Ti on Hf's site in monoclinic HfO2 (P21/c) (charge -1, spin 1/2, about C1 symmetry) was studied in r²SCAN on HSE06 geometries, where its N↑ − N↓ summed over all Hf atoms equals 0.03 electrons, its N↑ − N↓ summed over all O atoms equals 0.08 electrons and its N↑ − N↓ summed over all Ti atoms equals 0.88 electrons.